DFT results

At the LDA level, the (001) surface of Ba2N3P (No. 2) (18.8 Å film) shows a CBM depth below vacuum of 1.2 eV. At the r2SCAN+SOC level, the (10-10) surface of Zn3S2Se (P31m) (11.5 Å film) shows a CBM depth below vacuum of 3.5 eV. At the HSE06 level, the (100) surface of lithium hexafluoroplatinate(IV) (No. 136) (4.6 Å film) shows a CBM depth below vacuum of 6.9 eV. According to HSE06+D3, a two-dimensional crystal of Hf3S4Se4Ti (No. 6) (2 layers) has a CBM depth below vacuum of 5.2 eV. At the HSE03 level, the (100) surface of ordered In0.8Ga0.2P (No. 82) (13.7 Å film) shows a CBM depth below vacuum of 3.3 eV. According to rVV10, a two-dimensional crystal of Br6Mn2Pb (No. 12) (1 layer) has a CBM depth below vacuum of 4.5 eV. According to rev-vdW-DF2, the (100) surface of CdZn2S3 (Imm2) (9.7 Å film) has a CBM depth below vacuum of 4.2 eV. At the MS1 level, the (110) surface of RbK2P (Fm-3m) (8.4 Å film) shows a CBM depth below vacuum of 2.1 eV. At the PBEsol+D3 level, the (11-20) surface of BaCu2Se2 (No. 164) (6.3 Å film) shows a CBM depth below vacuum of 2.6 eV. According to HISS+SOC, the (100) surface of In5P3Sb2 (C2) (14.5 Å film) has a CBM depth below vacuum of 3.2 eV. According to GAM, a two-dimensional crystal of I4InLiO12 (No. 2) (2 layers) has a CBM depth below vacuum of 3.3 eV. According to N12-SX, the (11-20) surface of Be2MgS5Zn2 (No. 160) (5.5 Å film) has a CBM depth below vacuum of 3.1 eV. According to HSE06, the (11-20) surface of Pb4Se4SnTe (No. 166) (8.7 Å film) has a CBM depth below vacuum of 3.4 eV. At the PBEsol level, the (100) surface of BiIO2Ra (No. 63) (12.3 Å film) shows a CBM depth below vacuum of 3.7 eV. At the HLE16 level, the (11-20) surface of B2PSb (No. 160) (10.4 Å film) shows a CBM depth below vacuum of 5.3 eV. According to PBEsol+D3(BJ), the (010) surface of MgCd2Se3 (Imm2) (19.2 Å film) has a CBM depth below vacuum of 4.6 eV.